compound & system & theory & remark & result \\
\hline
surface reaction CH$_{3}$CH(CH$_{3}$)OH_ads → CH$_{3}$CH(CH$_{3}$)O_ads + H_ads on single-crystal Mo(110) & - & r2SCAN+rVV10//rev-vdW-DF2 & the same calculation in rev-vdW-DF2 missed its lab check & E$_{a}$ from the adsorbed reactant 0.29 eV; transition-state energy relative to the gas-phase reactant -0.90 eV \\
the reaction Ru(acac)2* → Ru(acac)* + acac* on Ru(0001) & acac: acetylacetonate & RPBE//rev-vdW-DF2 & - & E$_{a}$ from the adsorbed reactant 0.49 eV \\
AlI$_{2}$_ads → AlI_ads + I_ads on aluminum-terminated Al$_{3}$Ti(110) & - & r2SCAN+rVV10//rev-vdW-DF2 & the same calculation in rev-vdW-DF2 missed its lab check; the top lies below the separated reactants or products & E$_{a}$ from the adsorbed reactant 0.26 eV \\
the reaction cyclo[CH(SiI)CHCHCHCH]* → (Cp)* + SiI* on Ru/Si-terminated CsCl-type RuSi(110) & - & r2SCAN+rVV10//rev-vdW-DF2 & the same calculation in rev-vdW-DF2 missed its lab check & E$_{a}$ from the adsorbed reactant 0.76 eV \\
reaction TiCp(NH)Cl* → TiCpCl* + NH* on N/Ti-terminated TiN(100) & - & rev-vdW-DF2 & this method missed its lab check & E$_{a}$ from the adsorbed reactant 2.45 eV \\
surface reaction CHCHCHC_ads → CCHCHC_ads + H_ads on single-crystal Co(0001) & - & rev-vdW-DF2 & this method missed its lab check & E$_{a}$ from the adsorbed reactant 0.42 eV \\
the reaction Mo(CO)3* → Mo(CO)2* + CO* on Si-terminated Mo3Si(110) & - & rev-vdW-DF2 & this method missed its lab check; an earlier saddle may be higher & E$_{a}$ from the adsorbed reactant 0.51 eV \\
reaction RhCl3* → RhCl2* + Cl* on Si-terminated MnP-type RhSi(011) (axes b < a < c) precovered with 3.8 N(CH3)2 per nm² & 1.58 nm² cell & optB88-vdW//rev-vdW-DF2 & the same calculation in rev-vdW-DF2 missed its lab check on clean surfaces' barriers; the layer rearranges into a higher form than its reference, and a lower one may exist; an adsorbed state may be short-lived; it may split as it lands & E$_{a}$ from the adsorbed reactant 0.20 eV \\
the reaction HCN* → CH* + N* on Si-terminated CoSi2(111) & - & r2SCAN+rVV10//rev-vdW-DF2 & the same calculation in rev-vdW-DF2 missed its lab check & E$_{a}$ from the adsorbed reactant 2.37 eV; transition-state energy relative to the gas-phase reactant 0.75 eV \\
the reaction COH* → OH* + C* on Al/Rh-terminated RhAl(110) & - & rev-vdW-DF2 & this method missed its lab check & E$_{a}$ from the adsorbed reactant 0.99 eV \\
the reaction SiH3I* → SiH3* + I* on Si-terminated PtSi(011) (axes b < a < c) & - & r2SCAN+rVV10//rev-vdW-DF2 & the same calculation in rev-vdW-DF2 missed its lab check & E$_{a}$ from the adsorbed reactant 0.10 eV; transition-state energy relative to the gas-phase reactant -0.44 eV \\
elementary step SiN(C(CH$_{3}$)(NCH$_{3}$))(CH$_{3}$)* → Si* + Me-amd* over Ni(111) & Me-amd: N,N'-dimethylacetamidinate & r2SCAN+rVV10//rev-vdW-DF2 & the same calculation in rev-vdW-DF2 missed its lab check & E$_{a}$ from the adsorbed reactant 0.36 eV \\